Compound & Symmetry & Theory & Remark & Enthalpy of formation [eV atom⁻¹] \\
\hline
BiAsSe & Pnma & SevenNet-0 (machine-learned potential) & - & -0.16 \\
B$_2$Ca$_2$Ru$_4$Si$_3$Sn & I4mm, No. 107 & BEEF-vdW & doubtful: it includes the strain energy of another functional's geometry & -0.43 \\